DFT results

RPBE//rev-vdW-DF2 predicts that adsorbed Ta(CH3CH(CH2)CH3)Br4 on the aluminum-terminated (110) surface of Al3Ta (remark: the same calculation in rev-vdW-DF2 missed its lab check) has a formation energy referenced to solid Ta and gas-phase HBr, CH4 and H2 of -0.11 eV.

rev-vdW-DF2 predicts that CCCCC adsorbed on Al-terminated γ-TiAl(110) (remark: this method missed its lab check) has a formation energy with CH4(g) and H2(g) as reference states of 6.32 eV.

HSE06 predicts that one Cl atom replacing one O atom in amorphous In-Zn oxide (In:Zn atomic ratio 5:1) (mean over sites, EF = E_CBM, vs. ½Cl2 and ½O2) (remark: a learned potential made the glass; not checked against measurements; some sites trap no further electrons) has an energy of formation for charge state +1 of 0.85 eV.

RPBE//rev-vdW-DF2 predicts that PH/Rh(111) (remark: the same calculation in rev-vdW-DF2 missed its lab check) has a formation energy with PH3(g) and H2(g) as reference states of -1.63 eV.

HSE06 predicts that O-vacancy defect near the interface of an amorphous HfO2 film on amorphous In3GaZn2O8 (interface 2, depth 5.5 Å into a-HfO2, first shell of 3 Hf, Fermi energy at the a-In3GaZn2O8 VBM, molecular O2 as reference) (remark: one site in one model; not converged with the cell's size; a lower structure may be missing; not checked against measurements) has a formation energy for a defect charge of +2 of -2.03 eV.

HSE06 gives Cl on O's site in amorphous In-Ga-Zn oxide (In:Ga:Zn = 3:2:1) (at an O site originally bonded to Zn at 2.01 Å, In at 2.04 Å, In at 2.10 Å, Fermi level at the conduction band minimum, against ½Cl2 and ½O2) (remark: a learned potential made the glass; not checked against measurements; one site in one model) an energy of formation for charge state +1 of 0.99 eV.

rev-vdW-DF2 predicts that CH3N(CH)CHCH(O)N(CH3)CH3/Co(0001) (remark: this method missed its lab check) has a reaction energy of formation from gaseous CH4, NH3, H2O and H2 of 5.96 eV.

r2SCAN+rVV10//rev-vdW-DF2 gives SiH3SiHSiH3 adsorbed on Ni/Si-terminated NiSi(111) (remark: the same calculation in rev-vdW-DF2 missed its lab check) a formation energy with SiH4(g) and H2(g) as reference states of -1.23 eV.

rev-vdW-DF2 gives CH3CH2CH2/Mo(110) (remark: this method missed its lab check) a formation energy with CH4(g) and H2(g) as reference states of 0.89 eV.

r2SCAN+rVV10//rev-vdW-DF2 gives Pt(PF3)2 adsorbed on Si-terminated PtSi(011) (axes b < a < c) (remark: the same calculation in rev-vdW-DF2 missed its lab check) a formation energy referenced to solid Pt and gas-phase HF, PH3 and H2 of -6.05 eV.

r2SCAN+rVV10//rev-vdW-DF2 gives CH2CHCH2O/Ru(0001) (remark: the same calculation in rev-vdW-DF2 missed its lab check) an energy of formation from CH4(g), H2O(g) and H2(g) of 2.06 eV.

r2SCAN+rVV10//rev-vdW-DF2 gives atomic H adsorbed on Si-terminated tetragonal MoSi2(112) precovered with 9.7 F per nm² (1.24 nm² cell) (remark: the same calculation in rev-vdW-DF2 missed its lab check on clean surfaces; the surface itself rearranges; may include a further rebuilding of the surface) a formation energy relative to H2(g) of -0.25 eV and a change in adsorption energy relative to the clean surface (positive = weaker binding) of 0.37 eV.

HISS gives a self-trapped hole center in the peroxide configuration (q = +2) in a low-density (5.24 g/cm³) a-InGaZnO4 model (within a few angstroms of one oxygen site at the valence band top, originally bonded to gallium at 1.81 Å and zinc at 1.93 and 1.95 Å, Fermi level at the conduction band bottom, relative to the film without the defect) (remark: a learned potential made the glass; not checked against measurements, and a related check on crystals missed; one site in one model) an energy of formation for charge state +2 of 4.96 eV.

rev-vdW-DF2 predicts that CH3N(C)CH2CH2NCH adsorbed on Al/Ni-terminated NiAl(110) (remark: this method missed its lab check) has an energy of formation from CH4(g), NH3(g) and H2(g) of 6.16 eV.

optB88-vdW//rev-vdW-DF2 predicts that COOH adsorbed on Si-terminated IrSi(011) (axes b < a < c) (remark: the same calculation in rev-vdW-DF2 missed its lab check) has an energy of formation from H2O(g), CH4(g) and H2(g) of 0.75 eV.

optB88-vdW//rev-vdW-DF2 gives BCl2/Ni(111) (remark: the same calculation in rev-vdW-DF2 missed its lab check) an energy of formation from HCl(g), BH3(g) and H2(g) of -2.85 eV.

RPBE//rev-vdW-DF2 gives the cyclo[CCH(O)CHCH2CHCH] surface species on iridium (211) (remark: the same calculation in rev-vdW-DF2 missed its lab check) an energy of formation from H2O(g), CH4(g) and H2(g) of 8.36 eV.

HISS gives one F atom replacing one O atom in amorphous Ga-Zn oxide (Ga:Zn atomic ratio 5:1) (at an O site with original Ga–O bond lengths of 1.87, 1.93 and 1.95 Å, EF at the CBM, referenced to ½F2 and ½O2) (remark: a learned potential made the glass; not checked against measurements; one site in one model) an energy of formation for charge state -1 of -0.22 eV.

r²SCAN gives one added water molecule (whole or as two hydroxyls) in amorphous In-Ga oxide (In:Ga = 2:1) (at a site beside a void where it rests at charge 0 as two hydroxyls, with O bonded to Ga at 1.88 Å, Ga at 1.98 Å, and O bonded to In at 2.14 Å, In at 2.20 Å, Fermi level at the conduction band minimum, against water vapour) (remark: a learned potential made the glass; not checked against measurements, and a related check on crystals missed; without dispersion; one site in one model) an energy of formation for charge state 0 of -1.60 eV.

optB88-vdW//rev-vdW-DF2 gives Al(MeCp)Cl adsorbed on Al/Sc-terminated Al3Sc(111) (remark: the same calculation in rev-vdW-DF2 missed its lab check) a formation energy referenced to solid Al and gas-phase CH4, HCl and H2 of 3.55 eV.

r²SCAN predicts that V_N near the SiO2/Si3N4 interface (depth 6.2 Å from interface 2 into amorphous Si3N4, site bonded to 3 Si, EF at VBM(a-Si3N4), relative to gas-phase N2 molecules) (remark: one site in one model; a nearby site is lower; a lower state of another sort isn't counted; not checked against measurements) has a formation energy for a defect charge of +1 of 2.95 eV.

rev-vdW-DF2 gives Mo(HCl)NCl2 adsorbed on the Mo/N-terminated (001) surface of β-Mo2N (remark: this method missed its lab check; a bond is so stretched that an adsorbate may be little more than its pieces) a formation energy referenced to solid Mo and gas-phase HCl, NH3 and H2 of -3.41 eV.

optB88-vdW//rev-vdW-DF2 gives CHCHCH/Cu(111) (remark: the same calculation in rev-vdW-DF2 missed its lab check) a formation energy with CH4(g) and H2(g) as reference states of 4.53 eV.

optB88-vdW//rev-vdW-DF2 predicts that CHCHCHCCH* on Si-terminated NbSi2(10-12) (remark: the same calculation in rev-vdW-DF2 missed its lab check) has a formation energy with CH4(g) and H2(g) as reference states of 4.74 eV.

HSE06 (relaxed in HSE06) gives N on O's site in amorphous In-Ga-Zn oxide (In:Ga:Zn = 1:4:1) (at an O site originally bonded to Ga at 1.83 Å, Ga at 1.87 Å, In at 2.25 Å, Fermi level at the conduction band minimum, against ½N2 and ½O2) (remark: a learned potential made the glass; not checked against measurements, and a related check on crystals missed; one site in one model) an energy of formation for charge state +1 of 6.23 eV, an energy of formation for charge state 0 of 4.58 eV and an energy of formation for charge state -1 of 3.71 eV.

optB88-vdW//rev-vdW-DF2 predicts that Ti(HI)NI3 adsorbed on N/Ti-terminated TiN(100) (remark: the same calculation in rev-vdW-DF2 missed its lab check) has a formation energy referenced to solid Ti and gas-phase HI, NH3 and H2 of -7.37 eV.

HSE06 gives one F atom replacing one O atom in amorphous In-Zn oxide (In:Zn atomic ratio 1:5) (relative to half a molecule each of F2 and O2, electron chemical potential at the CBM, O site with original nearest neighbours Zn at 1.98, 2.01 Å and In at 2.16, 2.23 Å) (remark: a learned potential made the glass; not checked against measurements; one site in one model; in a larger cell the conduction band may take its electrons) an energy of formation for charge state -1 of 0.80 eV.

r2SCAN+rVV10//rev-vdW-DF2 predicts that SiH2CH2CHCH2* on Si-terminated NiSi2(111) (remark: the same calculation in rev-vdW-DF2 missed its lab check) has an energy of formation from CH4(g), SiH4(g) and H2(g) of 1.74 eV.

HSE06 (relaxed in HSE06) gives Cl on O's site in amorphous In-Ga-Zn oxide (In:Ga:Zn = 4:1:1) (at an O site originally bonded to Zn at 2.02 Å, In at 2.16 Å, In at 2.16 Å, In at 2.39 Å, Fermi level at the conduction band minimum, against ½Cl2 and ½O2) (remark: a learned potential made the glass; not checked against measurements; one site in one model) an energy of formation for charge state +1 of 1.14 eV and an energy of formation for charge state -1 of 2.93 eV.

optB88-vdW//rev-vdW-DF2 gives Ni(cyclo[C(CHCH3)CHCHCHCH])(EtCp) adsorbed on Ni-terminated δ-Ni2Si(100) (axes b < a < c) (remark: the same calculation in rev-vdW-DF2 missed its lab check) a formation energy referenced to solid Ni and gas-phase CH4 and H2 of 11.07 eV.

HISS gives interstitial O in amorphous Ga-Zn oxide (Ga:Zn = 1:1) (at a site where it rests at charge 0 as a peroxide ion, with O bonded to Zn at 1.99 Å, Ga at 2.01 Å, and O bonded to Ga at 1.89 Å, Fermi level at the conduction band minimum, against ½O2) (remark: a learned potential made the glass; not checked against measurements, and a related check on crystals missed; one site in one model; includes a lasting rearrangement of the glass) an energy of formation for charge state -2 of -2.36 eV.

r²SCAN gives a Ga vacancy near the interface of Al2O3 on GaN(0001) (3.4 Å into the GaN from interface 1, the Ga face, (0001), of GaN against Al2O3, at a site bonded to 4 N, Fermi level at the VBM of GaN, against α-Ga) (remark: one site in one model; the defect moves or rebonds away from this site; includes a wider rearrangement of the stack; not converged with the cell's size; not checked against measurements) a formation energy for a defect charge of +4 of 3.84 eV, a formation energy for a defect charge of +3 of 3.72 eV and a formation energy for a defect charge of +2 of 4.60 eV.